- AlIn2As2Sb [Imm2]: DFT-r2SCAN electron effective mass 0.04 m_e